Crystal	Case	Theory	Remark	Result
WF6 adsorption on GaN(0001) with F coverage of three quarters relative to the top Ga atoms	coverage 0.95 × 10¹⁴ cm⁻², molecular state	r²SCAN+rVV10	not checked against measurements; the slab has an unscreened polarization field; a bond of the surface opens	energy of adsorption, negative when adsorption is favorable -1.35 eV
CH3CH2OH(ads) on Mo(110) with an initial EtCp coverage of 2.3 per nm²	slab cell with a surface area of 1.75 nm²	r²SCAN+rVV10//rev-vdW-DF2	the same calculation in rev-vdW-DF2 missed its lab check on clean surfaces	E_ad (negative = bound) -0.55 eV
Mo(C6H6)2 adsorbed on the silicon-terminated (112) face of tetragonal MoSi2 already covered with 4.8 iodine atoms per square nanometer	slab cell with a surface area of 1.65 nm²	optB88-vdW//rev-vdW-DF2	the same calculation in rev-vdW-DF2 missed its lab check on clean surfaces; includes a transfer of charge that depends on the cell, and is probably overstated	E_ad (negative = bound) -1.43 eV; adsorption energy relative to that on the clean surface (positive = destabilized) -0.28 eV
CHF3 adsorbed on Si(111), with one Cl on each top Si atom	coverage 0.87 per nm², intact	RPBE-D3//r²SCAN+rVV10	not checked against measurements	energy of adsorption, negative when adsorption is favorable -0.13 eV